[r2SCAN+rVV10] tetragonal SnF2 (101), against: Si: ionization potential (semilocal DFT) = 5.98 eV, electron affinity (semilocal DFT) = 2.37 eV